DFT results

At the DFT-r2SCAN level, rhombohedral PbZrO3 [R3m] shows an energy per atom referenced to the Pm-3m structure of -54.14 meV atom⁻¹.